DFT results

| Formula | Space group | Method | Result |
|---|---|---|---|
| tetragonal YCo2B2C | No. 139 | DFT-PBEsol | density 6.39 g/cm³; energy above competing phases 45 meV/atom; states at Fermi level 0.62 per eV per atom |
| triclinic Ca4TiN4 | No. 2 | r2SCAN+rVV10 | density 3.14 g/cm³; energy above competing phases -51 meV/atom; cohesive energy 5.07 eV/atom |